At the LAK on r2SCAN geometries level, a Zn atom (bonded to 4 O; 3.47 Å from the defect) at an O vacancy holding one H (charge +1; as H on metal; the missing O was bonded to 2 In and 2 Zn; nearest metals In at 1.9 Å, Zn at 2.5 Å, In at 2.6 Å, Zn at 3.0 Å and Zn at 3.4 Å) in non-crystalline In–Ga–Zn oxide with [In]:[Ga]:[Zn] = 1:1:2 (remark: such values missed their lab check; a learned potential made the glass) shows a ⁶⁷Zn quadrupole coupling constant (C_Q) of 28.8 MHz.
According to ωB97M-V/SMD//B3LYP-D4, Si(SiH3)3-Br + H2O (aqueous Si-Br cleavage assisted by HF, cluster model of halogen-etched Si) (explicit solvation by 3 further H2O, 1 mol dm⁻³ etchant, by an associative mechanism) (remark: this method missed its lab check; rough, as its top isn't a saddle) has an in vacuo electronic energy contribution to the free energy of activation at 25 °C of -17.8 kJ mol⁻¹, a continuum solvation component of the Gibbs free energy barrier at 25 °C of 77.5 kJ mol⁻¹, a ZPE correction to the activation free energy at 25 °C of -9.0 kJ mol⁻¹, a ΔH_therm contribution to ΔG‡(25 °C) of 2.2 kJ mol⁻¹ and a −TΔS‡ at 25 °C of -3.6 kJ mol⁻¹.
At the HSE06 on r2SCAN geometries level, a Ga atom (bonded to 5 O at 1.83 to 2.25 Å) in amorphous In-Ga-Zn oxide (In:Ga:Zn = 1:2:1) (defect-free, quenched sample 3) (remark: such values missed their lab check; a learned potential made the glass) shows a ⁷¹Ga quadrupolar coupling constant C_Q of -26.5 MHz.
At the HISS level, V_O defect in the interface region of a-Al2O3 on a-In3GaZn2O8 (0.6 Å into the amorphous In3GaZn2O8 from interface 2, total charge +1, reaction: H in the O vacancy → the vacancy + H on a nearby anion) (remark: one path at one site in one model; not checked against measurements) shows a forward activation energy of 1.85 eV.
According to DD-r2SCAN, a chromium atom occupying a silicon lattice site in β-trisilicon tetranitride (net spin moment: 1 μB for charge +1, 2 μB for charge 0) (remark: such values missed their lab check) has a reorganisation energy λ for q = +1, starting at the q = 0 equilibrium geometry of 0.63 eV, a HR factor, q = +1, starting at the q = 0 geometry of 7.1, a ħω_eff, charge state q = +1, along the +1/0 configuration coordinate of 77 meV, a reorganisation energy λ for q = 0, starting at the q = +1 equilibrium geometry of 0.71 eV, a HR factor, q = 0, starting at the q = +1 geometry of 7.9 and a ħω_eff, charge state q = 0, along the +1/0 configuration coordinate of 81 meV.
According to scalar-relativistic CCSD(T), a neutral Zn atom interacting with a second neutral Zn atom in vacuum (b = 0 trajectory on the lowest electronic state found, as a function of relative translational energy) (remark: not checked against measurements) has an internuclear separation at closest approach for E = 1 eV of 2.160 Å, an internuclear separation at closest approach for E = 3 eV of 1.853 Å, an internuclear separation at closest approach for E = 10 eV of 1.534 Å, an internuclear separation at closest approach for E = 30 eV of 1.265 Å, an internuclear separation at closest approach for E = 100 eV of 1.005 Å and an internuclear separation at closest approach for E = 300 eV of 0.781 Å.
At the r²SCAN level, a freestanding 0.74-nm-thick (111)-oriented thin film of NiAl (nickel monoaluminide) in Pm-3m (9 atomic planes thick, aluminum outermost on each side) (remark: this method missed its lab check on elements' work functions) shows a work function of 4.42 eV.
At the LDA on r2SCAN+rVV10 geometries level, an unsupported 7-cation-layer (100) slab cleaved from ferroelectric o-ZrO2 (Pca21) (polar axis along c, clean surfaces) (remark: not checked against measurements) shows a surface energy (mean of both faces) of 1.74 J/m², a ΔE_tot w.r.t. the bulk P21/c phase of 439.3 meV per cation, an energy of the uncleaved crystal above the bulk monoclinic phase (space group P21/c) of 40.1 meV per cation and an absolute vacuum-level difference between the two surfaces of 0.01 eV.
According to r2SCAN+rVV10, a freestanding (001)-oriented tetragonal HfO2 (P42/nmc) thin film with a thickness of 6 cation layers (orientation given for a 3.6 × 3.6 × 5.2 Å bulk cell, each surface carrying 2 adsorbed HF per 25 Å²) (remark: not checked against measurements; it may have no barrier to the lower form; only metastable) has a mean bond length of F bound to 3 cations (inside the film) of 2.22 Å and a mean Bader charge of F bound to 3 cations (inside the film) of -0.80 e.
At the r2SCAN+rVV10 level, an inhibitor layer of benzoic acid (bound by PhCOOH → C7H5O2* + ½ H2) on bare (111) face of copper (slab cell with a surface area of 1.48 nm²) (remark: this method missed its lab check on layers' densities and losses) shows a θ_sat, until sites run out or further molecules gain over 0.6 eV less than the first of 5.4 molecules per nm².
According to PBEsol + Boltzmann transport with a constant mean free path, TiIrSi in Pnma (r2SCAN-relaxed structure, b < a < c) (remark: not checked against measurements) has a transverse Lorentz-force magnetoresistance Δρ/ρ (mean over three axes, B × MFP = 100 T nm) of 1.1 %, a transverse Lorentz-force magnetoresistance Δρ/ρ (mean over three axes, B × MFP = 1000 T nm) of 40 %, an ordinary (orbital) longitudinal magnetoresistance averaged over three axes at a field–mean-free-path product of 100 T nm of 0.70 % and an ordinary (orbital) longitudinal magnetoresistance averaged over three axes at a field–mean-free-path product of 1000 T nm of 20 %.
According to harmonic transition-state theory on RPBE//rev-vdW-DF2, the step in which adsorbed CHCHCHCHCHC and adsorbed O react to give adsorbed CCHCHCHCHC and adsorbed OH on Rh(111) has a log10 of the forward rate constant in site⁻¹ s⁻¹ at 200 °C and unit coverages of -0.1, a log10 of the forward rate constant in site⁻¹ s⁻¹ at 300 °C and unit coverages of 2.3, a log10 of the forward rate constant in site⁻¹ s⁻¹ at 400 °C and unit coverages of 3.9 and a log10 of the reverse rate constant in s⁻¹ at 300 °C, per site at unit coverages of 2.7.
At the r2SCAN+rVV10 level, sulfur atom replacing selenium in a free-standing GaSe monolayer shows a stable charge state at midgap Fermi level of 0.00 e.
According to RPBE ΔSCF on r2SCAN+rVV10 geometries, a surface Ru atom (bonded to 9 Ru, and to S of the adsorbate; level with the adsorbate-free surface's top heavy atom; one of 2 alike) beside reacted BuSH (split into C4H9S (on Ru) and H (on Ru)) on adsorbate-free Ru (0001) facet (at a coverage of 0.99/nm²) (remark: its lab check passed, but had no case like this; other products may be lower) has a Ru 3d5/2 core-level binding energy (CLBE, Fermi-level reference, aligned to one measured peak) of 279.72 eV and a XPS chemical shift of Ru 3d5/2 from the substrate component of -0.27 eV.
At the RPBE//rev-vdW-DF2 level, CHC adlayer on the Al/Sc-terminated Al3Sc(111) surface (lateral cell area: 1.16 nm²) (remark: not checked against measurements; the surface itself rearranges; may be far too high, as forms that rebuild the surface were set aside) shows a ΔEf per adsorbate at 10.3 nm^-2 vs. CH4(g) and H2(g), mean of 4.29 eV.
At the r2SCAN + T-matrix and Boltzmann transport level, a silicon atom occupying a gallium lattice site in zinc-blende gallium(III) antimonide (defects of charge +1 at 1 × 10²⁰ cm⁻³, no scattering by free electrons or holes) (remark: this method missed its lab check on dopants that give free carriers; the defect's scattering is probably a little low) shows a lattice thermal conductivity κL at 300 K for a boundary mean free path of 20 nm of 4.13 W/(m·K), a lattice thermal conductivity κL at 300 K for a boundary mean free path of 100 nm of 9.35 W/(m·K) and a lattice thermal conductivity κL at 300 K for a boundary mean free path of 1000 nm of 19.7 W/(m·K).
At the LAK ΔSCF on r2SCAN geometries level, a Ga atom (with a share of the trapped electrons; neighbours O at 1.88, 1.91 and 2.15 Å; nearest metal Zn at 2.43 Å; 2.56 Å from the defect) at interstitial H (charge -1; as a hydroxyl; nearest metals In at 2.5 Å, Ga at 2.6 Å, Ga at 2.7 Å, In at 2.8 Å and Ga at 2.9 Å) in amorphous form of InGaZnO4 (remark: not checked against measurements; a learned potential made the glass; metals trap two of the electrons, and in HSE06 such forms are almost never as stable as charge +1; without the cell's charged background, about 0.2 eV higher per unit of positive charge) shows a Ga 2p chemical shift in binding energy, referenced to the average of all Ga sites in the defect-free film of -0.14 eV.
According to r²SCAN, tetragonal (P42/nmc) HfO2:Ba with Ba at a cation-site fraction of 3.12% and compensating V_O at an O-site fraction of 1.56% (-1% biaxial strain relative to the polar phase's (111) plane, lowest-energy orientation for this phase, one Hf31BaO63 SQS cell) (remark: the same calculation in r2SCAN+rVV10 missed its lab check; the tetragonal cell is distorted, and is tetragonal only on average) has an εr^S (static, mean) of 30.9, a static relative permittivity perpendicular to the film plane, strain held fixed, 4-fold axis inclined about 55° to the normal of 35.7, a smallest principal static relative permittivity, strain-clamped of 25.1, a median principal value of the static relative permittivity tensor, constant strain of 30.9 and a largest principal low-frequency dielectric constant, clamped (fixed strain) of 36.7.
At the r2SCAN on r2SCAN+rVV10 geometries level, a surface O atom (bonded to H and 2 Zn; accepting an H bond from O; 0.2 Å above the adsorbate-free surface's top heavy atom) beside reacted EtSH (split into C2H5S (on Zn) and H (on O)) on hydroxylated wurtzite ZnO(0001) (5.6 bridging OH/nm²) (at a coverage of 0.92/nm²) (remark: the slab has an unscreened polarization field; other products may be lower) shows a ground-state Bader charge of O of -1.28 e and a Bader charge on O in the core-hole state, including the charge of the hole of -0.82 e.
At the DD-RSH-CAM level, a boron atom occupying an oxygen lattice site in Dy2O3 (dysprosium(III) oxide) in Ia-3 shows a r_min(B–O), charge state q = +5 of 1.47 Å, a distance of the B atom from the lattice site, charge +5 of 2.66 Å, a r_min(B–O), charge state q = +4 of 1.48 Å, a distance of the B atom from the lattice site, charge +4 of 2.77 Å, a r_min(B–O), charge state q = +3 of 1.39 Å and a distance of the B atom from the lattice site, charge +3 of 2.25 Å.
At the rev-vdW-DF2 level, Mo3 cluster on freestanding monolayer MoS2 with one in 16 top S atoms missing (unreacted adsorbed state) (remark: the same calculation in r2SCAN+rVV10 missed its lab check; rests on an intact structure that is metastable against reacting with the surface; the flat form isn't level) shows an energy of the heaped or upright form less the flat-lying form of 0.54 eV.
According to ωB97M-V//r2SCAN+rVV10, the reaction Si2H6(g) + H* → SiH3* + SiH4(g) (exchange with a surface group; the molecule's Si atom gives one of its own H atoms to the leaving group, and takes the surface's) at a surface Si atom on hydrogen-terminated Si(111) surface (lateral cell area of 1.15 nm²) (remark: not checked against measurements) has a pre-reaction adsorption energy, negative when bound of -0.27 eV, an E_rxn (separated products vs. separated reactants) of -0.36 eV, a reaction energy ΔE, separated reactants → adsorbed products (before desorption) of -0.52 eV and an energy cost of desorbing the gaseous product from the surface of 0.16 eV.
According to HSE06, interstitial silver diffusion in diamond-cubic germanium (path: the lowest for long-range travel, charge +1) has an activation barrier for hopping of 0.30 eV.
At the a collision-limit estimate on PBE0-D3(BJ) with Lindemann falloff level, the gas-phase reaction CH3C(CH3)O → CH3CO + CH3 (remark: not checked against measurements) shows a decadic logarithm of the maximum rate coefficient in s⁻¹ at 300 °C in 100 Pa of N2 of -12.8.